Simulation summary

We ran r²SCAN on substitutional carbon (C_O) with additional hydrogen near the a-SiO<sub>2</sub>/a-InGaZnO<sub>4</sub> heterointerface (6.4 Å deep in a-InGaZnO<sub>4</sub>, measured from interface 2) (remark: one site in one model; includes a wider rearrangement of the stack; an unsure charge correction; its depth differs with its charge; not checked against measurements) and found that its binding energy (positive if bound) relative to a free H atom (charge +6 before and after) is 1.17 eV, its binding energy (positive if bound) relative to a free H atom (charge +4 before and after) is 1.59 eV, its binding energy (positive if bound) relative to a free H atom (charge +3 before and after) is 3.62 eV, its binding energy (positive if bound) relative to a free H atom (Fermi level at the VBM of amorphous InGaZnO4) is 4.40 eV, its binding energy (positive if bound) relative to a free H atom (Fermi level at mid-gap of amorphous InGaZnO4) is 3.64 eV and its binding energy (positive if bound) relative to a free H atom (Fermi level at the CBM of amorphous InGaZnO4) is 3.41 eV.
We ran HISS on S on N's site with added H near the interface of Al2O3 on GaN(0001) (at a depth of 4.1 Å in GaN, measured from interface 1 between its Ga face (0001) and Al<sub>2</sub>O<sub>3</sub>) (remark: one site in one model; its depth differs with its charge; not checked against measurements) and found that its binding energy (positive if bound) relative to a free H atom (Fermi level at the VBM of GaN) is 4.03 eV and its binding energy (positive if bound) relative to a free H atom (Fermi level at mid-gap of GaN) is 2.00 eV.
We ran r2SCAN+rVV10 on an O vacancy with added H near the interface of amorphous HfO2 on monolayer WS2 (1.1 Å into the amorphous HfO2 from interface 1) (remark: one site in one model; not checked against measurements) and found that its binding energy (positive if bound) relative to a free H atom (charge +1 before and after) is 3.77 eV.
When a Si dangling bond (backed by three O) with added H near the interface of SiO2 on Si0.5Ge0.5(001) strained to Si (3.2 Å deep in a-SiO<sub>2</sub>, measured from interface 2) is calculated with r²SCAN (remark: one site in one model; a lower structure may be missing; the same calculation in HSE06 missed its lab check), the binding energy (positive if bound) relative to a free H atom (charge 0 before and after) is 4.21 eV, the binding energy (positive if bound) relative to a free H atom (Fermi level at the VBM of Si0.5Ge0.5) is 4.21 eV, the binding energy (positive if bound) relative to a free H atom (Fermi level at mid-gap of Si0.5Ge0.5) is 4.21 eV and the binding energy (positive if bound) relative to a free H atom (Fermi level at the CBM of Si0.5Ge0.5) is 4.21 eV.